First-principles data

orthorhombic ZnBeO2 (#33) / HSE06 / calculated band-gap energy: 4.77 eV
ZnBeS2 (Pna21) / r²SCAN / interband spacing to the next-higher band at the electron band edge: 0.34 eV / smallest separation ΔE_min to the next band for near-edge hole states: 0.00 eV / hole effective mass in the lightest direction: 0.88 m0 / mh* along the heaviest direction: 1.55 m0 / magnitude of the exchange splitting of the valence band edge: 0.00 eV / energy separation between the highest and second-highest valence bands at the VBM k-point: 0.01 eV
orthorhombic NbPS (#71), (011)-oriented surface / r2SCAN+rVV10 / surface energy σ: 0.67 J/m²
triclinic Hf5W3O19 (#2) / r²SCAN / incompressibility: 180 GPa
TiCu5In2 (P4/mmm) / r²SCAN / maximum magnetic moment on an individual atom: 0.63 Bohr magnetons / μ_0M_s: 0.00 T / abs(P(EF)): 0.00 % / energy advantage of parallel spin alignment over the best alternative arrangement: -12 meV per magnetic atom
monoclinic Sr2BiInO6 (#14) / HSE06 / calculated minimum vertical gap between the valence and conduction bands: 2.25 eV / calculated E_gap with SO coupling: 2.25 eV
Ge3Ir2Te3 (R-3) / r²SCAN / calculated band-gap energy: 0.85 eV
monoclinic CdZrSn5O13 (#12) / HSE06 / calculated minimum vertical gap between the valence and conduction bands: 2.94 eV / calculated E_gap with SO coupling: 2.94 eV / mass per unit volume: 6.68 g/cm³ / ΔE vs. competing phases: 31 meV atom⁻¹
epsilon-NiIn (#191), (0001)-oriented surface, slab: large / the study of adsorption in BEEF-vdW (on RPBE's structures) / BEEF-vdW error estimate for E_ads(H): 0.09 eV / BEEF-vdW error estimate for E_ads(S): 0.22 eV / BEEF-vdW ensemble standard deviation of E_ads(H) − E_ads(S): 0.17 eV
orthorhombic SrNb2O6 (#38), (100)-oriented surface, slab: large / the study of adsorption in HSE06 (starting from r2SCAN's structures) / adsorption energy E_ads of H2O calculated with the HSE06 hybrid functional: -1.39 eV / adsorption energy E_ads of NH3 calculated with the HSE06 hybrid functional: -1.65 eV / HSE06 adsorption energy difference (H2O minus NH3): 0.26 eV
monoclinic AgZn3Pd(PO4)3 (#15), (110)-oriented surface / r2SCAN+rVV10 / ionization potential: 5.37 eV
RuRh5Pd4Al8Ge2 (I-4m2) / r²SCAN / mass per unit volume: 7.66 g/cm³ / ΔE vs. competing phases: 84 meV atom⁻¹ / E_coh: 5.18 eV/atom / DOS at EF: 0.22 per eV per atom
YAlO3 perovskite, nickel in an interstitial position / the study of a defect (r2SCAN, against HSE06's band edges) / energy of formation of the defect with the Fermi energy at the gap centre, in the growth limit that favours it: 5.82 eV / interstitial incorporation energy of nickel from its elemental phase, with the Fermi level at the centre of the band gap: 5.82 eV
orthorhombic Ca2NiSi3 (#59) / r²SCAN / net spin moment: 0.00 μ_B/atom
tetragonal ordered Mg0.4Cd0.6Se (#119) / r2SCAN+rVV10 / mass per unit volume: 4.73 g/cm³ / ΔE vs. competing phases: 12 meV atom⁻¹ / E_coh: 3.13 eV/atom
NdScO3 (Pnma), (100) surface, against: InP / HSE06, as a correction to r2SCAN (remark: 4f levels left out) / HSE06 ionisation potential (IP): 7.06 eV / electron affinity (EA) from the HSE06 hybrid functional: 0.91 eV
rhombohedral Sr4Al2Sb2Se3 (#166) / r²SCAN / formation energy per atom: -1.56 eV/atom
rhombohedral CsBa7Bi3Se3 (#146) / r2SCAN+rVV10 / mass per unit volume: 5.85 g/cm³ / ΔE vs. competing phases: 60 meV atom⁻¹ / E_coh: 3.87 eV/atom
hexagonal NaTa3N4 (#194) / r²SCAN (remark: the magnetic order is undecided) / maximum magnetic moment on an individual atom: 0.15 Bohr magnetons / μ_0M_s: 0.00 T / abs(P(EF)): 0.00 % / energy advantage of parallel spin alignment over the best alternative arrangement: -2.1 meV per magnetic atom
triclinic Sc7HfW11SbO48 (#1) / HSE06 / calculated minimum vertical gap between the valence and conduction bands: 5.56 eV / calculated E_gap with SO coupling: 5.50 eV
orthorhombic NaFeO2 (#59) / r2SCAN+U+rVV10 / mass per unit volume: 4.40 g/cm³ [measured: NaFeO2 (phase not stated): density 4.05 g/cm³]
SrPbAl4O2(BO3)4 (R-3) / HSE06 / calculated minimum vertical gap between the valence and conduction bands: 6.10 eV
monoclinic Tl2Rh5O10 (#11), (010)-oriented surface / r²SCAN / E_vac − EF: 4.38 eV
orthorhombic SrZnO2 (#62) / r²SCAN / formation energy per atom: -2.33 eV/atom